First-principles data

r2SCAN+D3(BJ) predicts that diphosphorus trisulfide (Pnma) has a hole eff. mass (directional harmonic avg.) of 0.622 mₑ. r²SCAN predicts that In1 N5 Sc2 Y2 (C2/m) has a hole eff. mass (directional harmonic avg.) of 0.604 mₑ. r²SCAN gives Ca1 Mo1 O6 Pb2 (C2/m) a hole eff. mass (directional harmonic avg.) of 0.753 mₑ. r²SCAN gives Mg2 Se1 Te1 (P4/mmm) (remark: doubtful) a hole eff. mass (directional harmonic avg.) of 0.379 mₑ. PBEsol predicts that Al7 As6 N1 (R3) has a hole eff. mass (directional harmonic avg.) of 0.582 mₑ, a VRH shear modulus G of 43.68 GPa, a Young's modulus E in the Hill approximation of 111.4 GPa, a c11 of 149.3 GPa and a c12 of 52.18 GPa. rSCAN gives Pb2SnBr6 (R-3m) a hole eff. mass (directional harmonic avg.) of 2.175 mₑ. vdW-DF-cx+U predicts that Fe1 Hf2 Li1 O6 (R3) (remark: doubtful) has a hole eff. mass (directional harmonic avg.) of 2.091 mₑ. r²SCAN predicts that Cd6 S2 Se3 Te1 (P31m) has a hole eff. mass (directional harmonic avg.) of 0.338 mₑ, a highest zone-center phonon frequency of the computed cell of 271.7 cm-1 and a formation energy referenced to the P3m1 phases of Cd2SeTe and Cd2SeS of -3.973 meV/atom. r²SCAN predicts that Ca1 Cl3 N3 Sr3 Zn2 (Cm) (remark: doubtful) has a hole eff. mass (directional harmonic avg.) of 1.157 mₑ. r2SCAN+D3(BJ) gives Cl1 In1 O3 Sr2 (P4/nmm) a hole eff. mass (directional harmonic avg.) of 0.846 mₑ. PBEsol gives Ge1 Li2 Mg1 S1 Se3 (P1) a hole eff. mass (directional harmonic avg.) of 0.574 mₑ, a VRH shear modulus G of 13.47 GPa, a Young's modulus E in the Hill approximation of 35.91 GPa, a highest zone-center phonon frequency of the computed cell of 390.4 cm-1, a formation energy referenced to the I-4 phases of Li2MgGeS4 and Li2MgGeSe4 of 1.764 meV/atom and a Poisson's ratio (Voigt–Reuss–Hill average) of 0.333. r²SCAN gives Cs1 H2 Li1 Pd1 (I4mm) a hole eff. mass (directional harmonic avg.) of 0.319 mₑ. LMBJ gives Cd1 Pb1 Se8 Zn6 (P-42m) a hole eff. mass (directional harmonic avg.) of 0.869 mₑ. LDA predicts that Cs2 Se4 Ta1 Tl1 (I-42m) (remark: doubtful) has a hole eff. mass (directional harmonic avg.) of 1.113 mₑ. LDA gives Al4 Br1 Cl1 I2 Te4 (P1) a hole eff. mass (directional harmonic avg.) of 0.607 mₑ. rSCAN gives C4 Si3 Ti1 (P3m1) a hole eff. mass (directional harmonic avg.) of 0.704 mₑ.